Computed values

According to r2SCAN+rVV10, the band of the O-H stretch of hydrogen-bonded OH bonded to Ga and In (one mode per cell) at the reacting site before the step O-AlCl2* + H2O → O-AlCl(OH)* + HCl (earlier: AlCl3 monomer binds at O-H and loses Cl as HCl) on amorphous InGaZnO4 with 6.9 OH/nm² (1.2 nm² cell) (remark: one small patch, and a learned potential made the glass) has a mean bond length ⟨r⟩ of the stretching bonds of 0.984 Å, a bond-parallel Cartesian force constant k_∥ between the two bonded atoms of 39.3 eV/Å² and a length of the H···O hydrogen bond of 1.77 Å.
At the PBEsol on r2SCAN geometries level, an extra Ge atom in amorphous Ru72B28 (relaxed from the largest voids, mean over sites) (remark: not checked against measurements; a learned potential made the glass) shows a solution energy relative to bulk Ge of 0.22 eV.
According to r2SCAN+rVV10 with HSE06 band edges, Ag in an interstitial position (Ag_i) in diarsenic triselenide (space group C2/m) (in the growth that favours it most, with chemical potentials relative to the elements of -0.16 eV for Ag) (remark: a lower state may be missing; not checked against measurements) has a defect formation energy at the valence band maximum (q = +1) of 0.06 eV, a defect formation energy at the valence band maximum (q = -1) of 1.72 eV, a defect formation energy at the valence band maximum (q = -2) of 3.27 eV, a defect formation energy at the valence band maximum (q = -3) of 3.84 eV and a defect formation energy at mid-gap of 0.59 eV.
At the r2SCAN on HSE06 geometries level, Y at the Zr position (Y_Zr) in monoclinic zirconium(IV) oxide (charge 0, spin 1/2, about C1 symmetry, nucleus: Zr with 7 O at 2.05 to 2.25 Å, 2.17 Å from the atom with the most spin) (remark: a lower, rearranged state exists; the isotropic part lacks core polarization; in a test radical the isotropic part was over 25% off the all-electron value) shows a ⁹¹Zr anisotropic hyperfine coupling constant b (A∥ = a + 2b) of 0.50 MHz.
At the RPBE on rescaled r2SCAN geometries level, Ar diffusing interstitially in pentatitanium trisilicide (space group P6_3/mcm) (remark: not checked against measurements) shows an activation energy for migration along [001] neglecting zero-point energy of 1.88 eV and a ZPE-corrected migration barrier in the [001] direction (ZPE from r2SCAN) of 1.88 eV.
At the r2SCAN on HSE06 geometries level, Ti in an interstitial position (Ti_i) in gallium monoarsenide (charge +2, spin 1, about C3v symmetry, nucleus: Ga with 4 As at 2.44 to 2.49 Å, 4.7 Å from the atom with the most spin, mean of 6 alike) shows a spin-up minus spin-down electron count in the atom's Voronoi cell of 0.005 electrons.
According to harmonic transition-state theory on r2SCAN+rVV10//rev-vdW-DF2, the reaction Si2Cl6* → 2 SiCl3* on Si-terminated NbSi2(10-12) precovered with 3.9 Si per nm² (1.53 nm² cell) (remark: the same calculation in rev-vdW-DF2 missed its lab check on clean surfaces' barriers; the search may have missed a lower arrangement of the layer; DFT didn't follow the whole path) has a log10 of the forward rate constant in s⁻¹ at 200 °C of 7.2, a log10 of the forward rate constant in s⁻¹ at 300 °C of 8.1, a log10 of the forward rate constant in s⁻¹ at 400 °C of 8.7 and a log10 of the fraction of gas-phase collisions with the surface that lead to reaction at 300 °C of -4.0.
According to rev-vdW-DF2 with HSE06 band edges, Pd at the Zn position (Pd_Zn) in zinc-blende ZnS (with the pure elements as reservoirs) (remark: not checked against measurements) has a defect formation energy at mid-gap of 2.76 eV and a lowest-formation-energy charge state at midgap of 0.00 e.
At the rev-vdW-DF2 level, the band of the antisymmetric C-H stretch of CH2 bonded to C and O (one mode per cell) at the reacting site after the step O-H* + SiMe3(OEt) → O-SiMe2(OEt)* + CH4 on hydroxylated (101) face of α-cristobalite SiO2 with 4.9 OH nm⁻² present as single silanols (1.6 nm² cell) (remark: such values missed their lab check in r2SCAN+rVV10; the product may have lower forms) shows a ν̃_harm of 2956 cm^-1.
According to r2SCAN on HSE06 geometries, a F–P defect pair (F_N–P_N) in gallium mononitride (charge +1, spin 1/2, about C1 symmetry, nucleus: F with 3 Ga at 1.99 to 2.29 Å, part of the defect, 2.53 Å from the atom with the most spin) (remark: this charge is never the stable one) has a spin-up minus spin-down electron count in the atom's Voronoi cell of 0.102 electrons.
According to RPBE on rescaled r2SCAN geometries, a freestanding 0.59-nm-thick (001)-oriented thin film of tantalum monoarsenide (space group I4_1md) (4 atomic layers, unlike faces with the top one Ta-terminated, with 8.4 N atoms/nm² adsorbed in an ordered layer on the top face, 300 K, current along the less conductive in-plane <100> axis) (remark: not checked against measurements) has a ballistic-limit G/W (chemical potential shift Δμ = -0.2 eV) of 4.49 G₀/nm, a ballistic-limit G/W (chemical potential shift Δμ = -0.1 eV) of 5.54 G₀/nm, a ballistic-limit G/W (chemical potential shift Δμ = +0.1 eV) of 3.58 G₀/nm and a ballistic-limit G/W (chemical potential shift Δμ = +0.2 eV) of 2.77 G₀/nm.
At the B3LYP-D4/C-PCM level, the second transition structure along the aqueous pathway for NH3-facilitated Si–N scission by water in SiCN modeled as a Si(CH2SiH3)(OH)2-NHSiH3 cluster (3 further explicit waters, etchant at 1 mol/L, associative path; at this point: H transfer) shows a Si–N(leaving group) distance of 1.927 Å and a magnitude of the imaginary wavenumber of 1073 cm^-1.
At the DD-PBE0 + transition-state theory with r2SCAN prefactors level, interstitial H in amorphous In-Ga-Zn-O with an In:Ga:Zn atomic ratio of 5:1:3 (168-atom sample no. 2) (remark: a learned potential made the glass; the activation energy is too high, to judge by measurements) shows a log₁₀ D_q (cm² s⁻¹), q = +1, at 100 °C of -21.6.
According to HSE06 ΔSCF, a C atom (bonded to 4 Si at 1.85 to 1.91 Å; 3.1 Å from the defect's centre; 6.8 Å into the 4H-SiC from the other interface) at Si on C's site (charge +1; spin moment 1 μB; 6.9 Å into the 4H-SiC from the interface) in a stack of SiO2/4H-SiC(11-20) interface (remark: atoms' shifts narrowly missed their lab check; one small model of the interface; the mean of any spin-split line) has a C 1s chemical shift relative to the same atom in the absence of the defect of 0.55 eV.
According to ωB97M-V/C-PCM//B3LYP-D4, water attack on the Si-O bond of SiF3-OH, assisted by H3PO4, in aqueous solution (3 further explicit waters, etchant at 1 mol/L, associative path) (remark: this method missed its lab check) has a G(reactant complex) − G(separated reactants) at 25 °C of 10.6 kJ/mol, a ΔG‡(TS1) vs. separated reactants (Si–O formation, 25 °C) of 50.1 kJ/mol, a ΔG(INT1, adduct) at 25 °C relative to separated reactants of 18.3 kJ/mol, a Gibbs energy ΔG at 25 °C of transition state 2 (2 hydrogen transfers) referenced to infinitely separated reactants of 28.6 kJ/mol, a Gibbs energy ΔG of the 2nd intermediate (addition complex) relative to the infinitely separated reactants at 25 °C of 13.5 kJ/mol and a ΔG(INT3, adduct) vs. separated reactants at 25 °C of 17.8 kJ/mol.
At the HSE06 ΔSCF on r2SCAN geometries level, a Ga–Na defect pair (Ga_Mg–Na_Mg) in magnesium monoxide (charge 0, atom: Na with 6 O at 2.20 to 2.22 Å, part of the defect) (remark: such values missed their lab check, which had only other elements) shows a Na 1s BE shift referenced to the sodium-on-magnesium defect with charge -1 of 0.46 eV.
At the optB88-vdW//rev-vdW-DF2 level, the reaction AlH3(N(CH3)3)* → AlH2(N(CH3)3)* + H* on Al/Ni-terminated NiAl(110) precovered with 2.1 PF3 per nm² (0.94 nm² cell) (remark: the same calculation in rev-vdW-DF2 missed its lab check on clean surfaces' barriers) shows an activation barrier relative to the adsorbed reactant of 0.11 eV, a transition-state energy referenced to the vapour-phase reactant of -1.97 eV and a transition-state destabilisation relative to the clean surface, both energies referenced to the gas (positive = less stable) of -0.26 eV.
At the rev-vdW-DF2 level, an ordered monolayer of the phosphonic acid C18H39O3P (R-PO(OH)2 → RPO3* + H2, R = octadecyl) on unmodified rhodium (111) (3.22 molecules per nm², 1 per cell) shows a number of gauche defects in the tails of 0 per cell, a mean number of adsorbate–substrate bonds of 3 per molecule and an average O–Rh bond length (molecule–surface) of 2.04 Å.
According to HSE06, Mo on Al's site in wurtzite AlN (space group P63mc) (charge +2, spin 1/2, about Cs symmetry, nucleus: Mo with 4 N at 1.88 to 1.95 Å, part of the defect and with the most spin) (remark: not checked against measurements) has a molybdenum-95 NQCC of -6.15 MHz and an asymmetry parameter η of 0.34.
According to PBEsol, perovskite SrTiO3:Ba,Zr (6 Ba_Sr + 6 Zr_Ti per 8 f.u.) (one quasi-random cell, stress-free, space group Cm, pseudocubic axes a ≤ b ≤ c, single domain at 0 K and fixed strain) (remark: the same calculation in r2SCAN+rVV10 missed its lab check; the cell is polar, so this may be a frozen ferroelectric's response; omits the quantum motion that keeps real SrTiO3 non-polar) has an isotropic average of the static dielectric tensor of 77.0, an ε_a(0) of 91.3, a static permittivity ε_b of 91.3 and a static ε_r along c of 48.4.
At the r2SCAN+rVV10//rev-vdW-DF2 level, the dissociation of adsorbed CH3CH2I into CH2CH2I* and H* on Ru(0001) bearing 1.3 1,5-cyclooctadiene per nm² (1.59 nm² cell, cod: 1,5-cyclooctadiene) (remark: the same calculation in rev-vdW-DF2 missed its lab check on clean surfaces' barriers; the saddle is mainly another motion than the bond's breaking; a reactant or product has no intact minimum; the clean surface's cell may differ in width; the clean surface's value is doubtful; further bonds break past the saddle) shows a transition-state destabilisation relative to the clean surface, both energies referenced to the gas (positive = less stable) of 0.23 eV.
According to RPBE//rev-vdW-DF2, the reaction H2O* + O* → 2 OH* on Si-terminated Mo3Si(110) precovered with 11.8 O per nm² (1.35 nm² cell) (remark: the layer has a lower arrangement that the search missed; the surface itself rearranges; the layer rearranges into a higher form than its reference, and a lower one may exist; the top lies below the separated reactants or products) has a transition-state destabilisation relative to the clean surface, both energies referenced to the gas (positive = less stable) of -0.04 eV.
According to rev-vdW-DF2, the step Pt(CH2CHCH2)* + H* ⟶ CH3CHCH2* + Pt* on the Pt(111) slab (remark: this method missed its lab check; the saddle is only one stage's, and another may be higher; DFT didn't follow the whole path) has a ΔE‡ from the separately adsorbed reactants of 0.93 eV.
At the HSE06 on r2SCAN+rVV10 geometries level, antipolar o-HfO2 (Pbca) doped with 3.12 cat.% Al and with H on 1.56% of the anion sites (stress-free, one quasi-random Hf31AlO63H cell) (remark: not checked against measurements) shows a HOMO offset relative to the polar orthorhombic Pca2_1 phase, with levels aligned at the anions of -0.08 eV and an E_CBM − E_CBM(polar Pca21 phase), aligned at the anions of -0.05 eV.